First-principles data

When the (Zr<sub>Hf</sub> + Ta<sub>Hf</sub>) complex in polar orthorhombic HfO<sub>2</sub> (Pca2<sub>1</sub>) (charge 0, spin 1/2, about C1 symmetry, nucleus: Hf with 7 O at 2.04 to 2.24 Å, 3.5 Å from the atom with the most spin) is calculated with PBEsol on HSE06 geometries (remark: the electron may be partly the host's own), the net spin within the atom's Voronoi cell is 0.005 electrons.

We ran r2SCAN on HSE06 geometries on Fe on Si's site in 3C-SiC (F-43m) (3C polytype, charge +2, spin 1, about Td symmetry, nucleus: Si with 4 C at 1.88 to 1.89 Å, 4.37 Å from the atom with the most spin, mean of 6 alike) (remark: may be spin-contaminated) and found that its net spin within the atom's Voronoi cell is 0.000 electrons.